Simulation summary

[DFT (PBE)] GeSc2Te4 (I-4m2): average volume per atom = 29.2 Å³ per atom
[DFT (PBEsol)] MgZnW2O8 (P2, no. 3), +0.5% strain applied along the [001] axis: average volume per atom = 11.0 Å³ per atom